Simulation summary

Ir4Ni4Pd (I4/mmm, No. 139); DFT (LDA); D(E) averaged from about 0.4 eV below to about 0.4 eV above EF: 1.584 states/eV per atom; spin polarisation near the Fermi level: -4.70 %; largest local magnetic moment (spin contribution): 0.231 Bohr magnetons
SrLaRu2Ge2 (P4mm, No. 99), substitutional Ga impurity at the Ge site (Ga_{Ge}) (site 1 of 2), 1/8 substitution; DFT-r2SCAN; D(E) averaged from about 0.4 eV below to about 0.4 eV above EF: 0.591 states/eV per atom